Calculated properties

According to r2SCAN+rVV10 on rescaled rev-vdW-DF2 geometries, H in place of one Al atom 2.7 Å below the Al-terminated γ-TiAl(110) surface (indices of the four-atom cell, H sits at the side of the vacancy, whose formation is included) (remark: the same calculation in rev-vdW-DF2 missed its lab check on pure metals; the slab may have a lower magnetic state) has a substitution energy (H taken from gaseous ½ H2, Al returned to solid Al) of 2.32 eV and a segregation energy (from the like site 5.5 Å deep, negative if this site is favored) of 0.10 eV.
At the DFT-r2SCAN level, Gd on Zn's site in MgZnO2 (space group Pmc21) (an ordered alloy) shows a Bader charge of the Gd atom (defect charge +1) of 2.08 e.
At the HSE06 on r2SCAN geometries level, AlAs (F-43m) at a substitutional Be doping level of 6.8×10²⁰ cm⁻³ (Al-site dopant fraction x = 3.12%) (neutral dopants on a regular lattice, r2SCAN cell of the dopant-free crystal, SOC off) (remark: this method missed its lab check) shows a calculated change in the band gap on doping (between the host-like band edges) of -0.038 eV.
At the PBEsol on HSE06 geometries level, a gallium substitutional on aluminum paired with a vacancy on the oxygen sublattice in theta-Al₂O₃ (defect charge +1, electron spin 1/2, Al site with 4 bonds to O averaging 1.77 Å plus O site with 3 bonds to Al averaging 1.83 Å, symmetry close to Cs) (remark: this charge is never the stable one) shows a net spin on all the Al atoms of 0.17 electrons, a net spin on all the Ga atoms of 0.44 electrons and a net spin on all the O atoms of 0.38 electrons.
At the transition-state theory on rev-vdW-DF2//r2SCAN+rVV10 level, the etch step *TaBr + *Br → TaBr2(g) (the Ta is an adatom, and takes Br from the terrace) on Ta(110) with a terrace Br coverage of 0.8 nm⁻² (surface unit cell of 1.23 nm²) (remark: not checked against measurements; its electronic state is in doubt; the products lie above the transition state) shows a log10 of the rate constant of crossing the barrier in s⁻¹ (25 °C) of 3.2, a log10 of the rate constant of crossing the barrier in s⁻¹ (250 °C) of 7.2 and a log10 of the rate constant of crossing the barrier in s⁻¹ (600 °C) of 9.3.
According to r2SCAN+rVV10, tetragonal (P42/nmc) Hf0.5Zr0.5O2 with Pr on 12.5% of the cation sites and compensating vacancies on 3.12% of the O sites (stress-free, one quasi-random Hf14Zr14Pr4O62 cell) (remark: the tetragonal cell is distorted, and is tetragonal only on average) has a density of 8.090 g/cm³ and an effective polar phonon frequency of 225 cm-1.
At the harmonic transition-state theory on RPBE//rev-vdW-DF2 level, the reaction Co(acac)3* → Co(CH3C(O)CHC(CH2)O)(acac)2* + H* on Co/Si-terminated CoSi(100) precovered with 5.1 Cl per nm² (1.56 nm² cell, acac: acetylacetonate) (remark: may be too fast, as any rise to the separated fragments isn't counted; the reactant is unbound in this method, so this means little) shows a log10 of the forward rate constant in s⁻¹ (200 °C) of -44.3, a log10 of the forward rate constant in s⁻¹ (300 °C) of -35.2 and a log10 of the forward rate constant in s⁻¹ (400 °C) of -28.7.
According to RPBE//rev-vdW-DF2, CCHC adsorbed on Ir(100) (remark: the same calculation in rev-vdW-DF2 missed its lab check) has a formation energy (against CH4(g) and H2(g)) of 4.81 eV.
At the HSE06 ΔSCF on r2SCAN+rVV10 geometries level, a surface Al atom (bonded to 3 N, and to Cl of the adsorbate; 0.1 Å below the adsorbate-free surface's top heavy atom; one of 2 alike) beside intact adsorbed Si2Cl6 on pristine AlN(101̄0) (coverage 1.08 × 10¹⁴ cm⁻²) (remark: its lab check passed, but had no case like this; at best metastable, as a reacted form is lower) shows a core-level Al 2p3/2 binding-energy shift (relative to the substrate's own line) of 0.77 eV.
At the transition-state theory on rev-vdW-DF2//r2SCAN+rVV10 level, the reaction H2Se(g) → SeH* + H* (dissociative adsorption; SeH goes to the Ga atom and H to the P atom) at two bonded surface atoms (bare Ga and bare P) on clean GaP(110) (1.25 nm² cell) (remark: r2SCAN+rVV10 missed its lab check on barriers) shows a log10 of the rate of crossing the barrier in s⁻¹ (from the gas at 1 Torr, per free site, 400 °C) of 4.2, a log10 of the rate of crossing the barrier in s⁻¹ (from the gas at 1 Torr, per free site, 550 °C) of 3.9, a log10 of the rate of crossing the barrier in s⁻¹ (from the gas at 1 Torr, per free site, 700 °C) of 3.7, a log10 of the rate constant of crossing the barrier in s⁻¹ (from the adsorbed state, 400 °C) of 8.6, a log10 of the rate constant of crossing the barrier in s⁻¹ (from the adsorbed state, 550 °C) of 9.5 and a log10 of the rate constant of crossing the barrier in s⁻¹ (from the adsorbed state, 700 °C) of 10.1.
According to r2SCAN+rVV10//rev-vdW-DF2, the splitting of surface-bound Rh(CH₂CHCH₂)(CO)₂ into surface-bound Rh(CH₂CHCH)(CO)₂ and H on the Al/Rh-terminated (110) face of RhAl already carrying 2.0 CH₃CH(CH₂)CH₃ adsorbates per square nanometer (1.01 nm² surface supercell) (remark: the same calculation in rev-vdW-DF2 missed its lab check on clean surfaces' barriers; the layer rearranges into a higher form than its reference, and a lower one may exist; the barrier may be too high, as the path starts above the reactants' lowest state) has an activation barrier from the adsorbed reactant of 0.96 eV.
At the CCSD(T)//ωB97X-D3(BJ) level, the gas-phase dissociative electron attachment e⁻ + Ta(OEt)2 → Ta(OEt) + OEt⁻ (remark: not checked against measurements; a ground state's spin is unsure; spin-contaminated) shows a thermochemical threshold energy at 0 K of 3.80 eV.